Calculated properties

Mo(110), with half a layer of O in threefold hollows (2×1), surface Mo atom (bonded to O and 10 Mo, and to O of the adsorbate; 1.2 Å below the adsorbate-free surface's top heavy atom; one of 2 alike) beside reacted hexafluoroacetylacetone (enol) (split into C5HF6O2 (on Mo) and H (on O)), coverage 0.89 per nm² / PBEsol ΔSCF on r2SCAN+rVV10 geometries (remark: its lab check passed, but had no case like this; other products may be lower) / molybdenum 3d5/2 electron binding energy below the Fermi level after calibration against a single experimental peak 228.09 eV / Mo 3d5/2 core-level shift with respect to the substrate line 0.20 eV